Simulation summary

B3LYP-D4/C-PCM gives the transition state in the aqueous oxidation of the Ge-Ge bond of GeH2(GeH3)-GeH3 (a cluster model of germanium) by H2SO5 (3 further explicit waters, etchant at 1 mol/L, its parts already together, one-step oxidation; at this point: 2 Ge-O bonds form, Ge-Ge breaks and O-O breaks) a Ge-Ge distance (bond to the leaving group) of 2.573 Å, a magnitude of the imaginary frequency of 501 cm-1, a Ge-O distance (forming bond) of 2.474 Å and an angle between the forming bond and the bond to the leaving group of 59 degrees.
B3LYP-D4/C-PCM gives aqueous Ge(OGeH3)3-GeH3 (before any attack on the bond shown by the dash) a Ge-Ge distance (bond to the leaving group) of 2.429 Å.
B3LYP-D4/C-PCM gives the third transition state in the aqueous cleavage of the Ge-Ge bond of GeH(GeH3)F-GeH3 (a cluster model of germanium) by water (3 further explicit waters, in pure water, associative path; at this point: H transfer) a Ge-Ge distance (bond to the leaving group) of 4.602 Å and a magnitude of the imaginary frequency of 724 cm-1.
B3LYP-D4/C-PCM gives the second intermediate in the aqueous cleavage of the Ge-Ge bond of Ge(GeH3)(OH)2-GeH3 (a cluster model of germanium) by H3PO4 (3 further explicit waters, etchant at 1 mol/L, associative path; at this point: with the bond broken and a new group on the center) a Ge-Ge distance (bond to the leaving group) of 4.969 Å.
B3LYP-D4/C-PCM predicts that the first transition state in the aqueous cleavage of the Ge-Ge bond of GeH(GeH3)(OH)-GeH3 (a cluster model of germanium) by F⁻ (3 further explicit waters, etchant at 1 mol/L, direct path with no adduct; at this point: Ge-F forms and Ge-Ge breaks) has a Ge-Ge distance (bond to the leaving group) of 3.291 Å, a magnitude of the imaginary frequency of 78 cm-1, a Ge-F distance (forming bond) of 1.856 Å and an angle between the forming bond and the bond to the leaving group of 164 degrees.
B3LYP-D4/C-PCM gives the fourth intermediate in the aqueous oxidation of the Ge-Ge bond of GeF3-GeH3 (a cluster model of germanium) by HO2⁻ (3 further explicit waters, etchant at 1 mol/L, multistep oxidation; at this point: adduct) a Ge-Ge distance (bond to the leaving group) of 2.443 Å, a Ge-O distance (new bond) of 2.065 Å and an angle between the new bond and the bond to the leaving group of 92 degrees.
B3LYP-D4/C-PCM gives the second intermediate in the aqueous cleavage of the Ge-Ge bond of Ge(OGeH3)3-GeH3 (a cluster model of germanium under its native oxide) by OH⁻ (3 further explicit waters, etchant at 1 mol/L, associative path; at this point: with the bond broken and a new group on the center) a Ge-Ge distance (bond to the leaving group) of 4.135 Å.
B3LYP-D4/C-PCM predicts that the transition state in the aqueous oxidation of the Ge-Ge bond of Ge(GeH3)(SiH3)(OH)-GeH3 (a cluster model of SiGe) by peracetic acid (3 further explicit waters, etchant at 1 mol/L, one-step oxidation; at this point: 3 Ge-O bonds form, Ge-Ge breaks and O-O breaks) has a Ge-Ge distance (bond to the leaving group) of 2.610 Å, a magnitude of the imaginary frequency of 527 cm-1, a Ge-O distance (forming bond) of 2.289 Å and an angle between the forming bond and the bond to the leaving group of 59 degrees.